| Formula | Space group | System | Theory | Result |
|---|---|---|---|---|
| SrLa4 | I4/mmm | - | TM | density of electronic states g(E) within roughly 0.2 eV on either side of the Fermi level 1.525 states/eV per atom |
| HfTiN2 | P63/mmc | neutral native N interstitial (N_i), 32-atom cell | MS-PBEl | density of electronic states g(E) within roughly 0.4 eV on either side of the Fermi level 0.166 states/eV per atom |